| Crystal | Space group | Theory | Formation energy from the elements [eV/atom] | experiment |
|---|---|---|---|---|
| ZrMg2S3O | Cm | DFT-r2SCAN | -1.97 | - |
| hafnium titanium indium nitride HfTiInN | P-3m1 | DFT-r2SCAN | -1.16 | - |
| NbTaAsP | Pc | DFT-PBEsol | -0.86 | - |
| silver indium selenide AgInSe2 | Pmn21 | DFT-HSE06 | -0.48 | AgInSe2 (I-42d): formation enthalpy -241.8 kJ/mol |